Within AMSET (on HSE06's bands), Cs3KS4 (Immm) is found to have a mobility of electrons in the photodiode of 5.6 cm²/(V s) and a mobility of holes in the photodiode of 0.8 cm²/(V s).
Within AMSET (on r2SCAN's bands), orthorhombic Ge$_{2}$N$_{3}$Na (Cmc2$_{1}$) (wavelength: 355, thickness: 2000, diameter: 50, bias: 3, gap: HSE06, bands: semilocal) is found to have a mobility of electrons in the photodiode of 366.1 cm²/(V s) and a mobility of holes in the photodiode of 15.4 cm²/(V s).
Within AMSET (on r2SCAN's bands), monoclinic Ag$_{2}$GaInO$_{4}$ (C2/m) (wavelength: 355, thickness: 2000, diameter: 80, bias: 5, gap: HSE06, bands: semilocal, hole mobility: 12) (remark: with an input set by hand) is found to have a mobility of electrons in the photodiode of 246.3 cm²/(V s).
Within AMSET (on HSE06's bands), tetragonal Ba$_{4}$Hf$_{3}$O$_{10}$ (I4/mmm) (wavelength: 355, thickness: 2000, diameter: 50, bias: 3, gap: HSE06, bands: hse06) is found to have a mobility of electrons in the photodiode of 38.5 cm²/(V s) and a mobility of holes in the photodiode of 5.7 cm²/(V s).
Within AMSET (on r2SCAN's bands), alpha-B2O3 (P3121) (wavelength: 248, thickness: 2000, diameter: 50, bias: 3, gap: HSE06, bands: semilocal, hole mobility: 0.31) (remark: with an input set by hand) is found to have a mobility of electrons in the photodiode of 12.7 cm²/(V s).
monoclinic AgO$_{2}$Pt (P2/m) was studied in AMSET (on r2SCAN's bands), where its mobility of electrons in the photodiode equals 29.7 cm²/(V s) and its mobility of holes in the photodiode equals 2.9 cm²/(V s).
Within AMSET (on r2SCAN's bands), monoclinic BaFS (C2/m) is found to have a mobility of electrons in the photodiode of 2.0 cm²/(V s) and a mobility of holes in the photodiode of 1.2 cm²/(V s).
orthorhombic Ca$_{7}$N$_{6}$Si (Pbcn) (wavelength: 355, thickness: 2000, diameter: 50, bias: 3, gap: G0W0, bands: semilocal) was studied in AMSET (on r2SCAN's bands), where its mobility of electrons in the photodiode equals 69.7 cm²/(V s) and its mobility of holes in the photodiode equals 3.3 cm²/(V s).
Within AMSET (on r2SCAN's bands), monoclinic In$_{2}$STe$_{2}$ (Cc) (wavelength: 405, thickness: 500, diameter: 20, bias: 1.2, gap: HSE06, bands: semilocal) is found to have a mobility of electrons in the photodiode of 151.6 cm²/(V s) and a mobility of holes in the photodiode of 25.1 cm²/(V s).
monoclinic Ag$_{5}$BiO$_{4}$ (P2$_{1}$/c) (wavelength: 248, thickness: 2000, diameter: 50, bias: 3, gap: HSE06, bands: semilocal) was studied in AMSET (on r2SCAN's bands), where its mobility of electrons in the photodiode equals 2.6 cm²/(V s) and its mobility of holes in the photodiode equals 3.5 cm²/(V s).
orthorhombic BiS$_{3}$Sb (Pnma) was studied in AMSET (on HSE06's bands), where its mobility of electrons in the photodiode equals 53.1 cm²/(V s) and its mobility of holes in the photodiode equals 7.1 cm²/(V s).
Within AMSET (on r2SCAN's bands), 18R-Se$_{2}$Sn (R$\bar{3}$m) is found to have a mobility of electrons in the photodiode of 75.4 cm²/(V s) and a mobility of holes in the photodiode of 18.7 cm²/(V s).
orthorhombic N$_{6}$WZr$_{3}$ (Cmc2$_{1}$) was studied in AMSET (on r2SCAN's bands), where its mobility of electrons in the photodiode equals 54.9 cm²/(V s) and its mobility of holes in the photodiode equals 20.3 cm²/(V s).
orthorhombic Mg$_{5}$SSe$_{4}$ (Cmc2$_{1}$) (wavelength: 355, thickness: 2000, diameter: 80, bias: 5, gap: HSE06, bands: semilocal) was studied in AMSET (on r2SCAN's bands), where its mobility of electrons in the photodiode equals 166.4 cm²/(V s) and its mobility of holes in the photodiode equals 9.2 cm²/(V s).
Within AMSET (on r2SCAN's bands), rhombohedral BNaO$_{2}$ (R$\bar{3}$c) is found to have a mobility of electrons in the photodiode of 12.7 cm²/(V s) and a mobility of holes in the photodiode of 2.1 cm²/(V s).
monoclinic AlInS$_{2}$Se (Cc) (wavelength: 193, thickness: 2000, diameter: 80, bias: 5, gap: HSE06, bands: semilocal, electron mobility: 200) was studied in a device simulation on DFT inputs (remark: with an input set by hand), where its mobility of electrons in the photodiode equals 200.0 cm²/(V s).